Q: What does HSE06 hybrid DFT give for the magnesium iron tin oxide MgFeSn<sub>2</sub>O<sub>6</sub> [#1]?
A: The calculated band gap is 1.6 eV.

Q: What does HSE06 hybrid DFT give for the palladium selenide PdSe<sub>2</sub> [#14]?
A: The calculated band gap is 1.0 eV.
Measurements on PdSe2 (distorted pyrite-type orthorhombic, Pbca) find a band gap of 0.4 eV.

Task: estimate the HSE06 hybrid DFT result for RuBiAsO [#129].
Answer: calculated band gap 0.0 eV

Task: estimate the HSE06 hybrid DFT result for the cadmium manganese indium sulfide CdMnIn<sub>4</sub>S<sub>8</sub> [#81].
Answer: calculated band gap 2.6 eV

Task: estimate the HSE06 hybrid DFT result for V3CS3 [P21/m].
Answer: calculated band gap 0.2 eV

Q: What does r2SCAN meta-GGA give for the manganese nickel gallium carbide Mn<sub>2</sub>NiGaC [#123]?
A: The calculated band gap is 0.0 eV.

Q: What does r2SCAN+rVV10 give for La<sub>3</sub>Sb<sub>2</sub>Se [#70]?
A: The calculated band gap is 0.0 eV.

Task: estimate the r2SCAN meta-GGA result for intermetallic Ca<sub>3</sub>Pd<sub>2</sub>Ga<sub>2</sub> [#57].
Answer: calculated band gap 0.0 eV

Q: What does r2SCAN meta-GGA give for Ti2Mn [I4/mmm]?
A: The calculated band gap is 0.0 eV.

Q: What does HSE06 hybrid DFT give for the calcium magnesium arsenide CaMg<sub>2</sub>As<sub>2</sub> [#164]?
A: The calculated band gap is 1.9 eV.

Q: What does HSE06 hybrid DFT give for BaLuCuTe<sub>2</sub>Se [#63]?
A: The calculated band gap is 1.3 eV.

Task: estimate the r2SCAN meta-GGA result for the cobalt germanide Co<sub>3</sub>Ge [#63].
Answer: calculated band gap 0.0 eV